Simulation summary

Q: What does r2SCAN+D3(BJ) give for Ta3Re3S11Cl (P1, triclinic) (near pair)?
A: The lattice parameter along the a axis is 7.846 Å, the length of lattice vector b is 9.253 Å, the length of lattice vector c is 10.40 Å and the closest separation of the Cl atom pair is 3.216 Å.

Q: What does DFT-r2SCAN give for AgAt (F-43m)?
A: The lattice parameter along the a axis is 6.762 Å, the volumetric mass density is 6.828 g/cm^3, the avg. NN distance rNN is 2.928 Å and the shortest interatomic distance is 2.928 Å.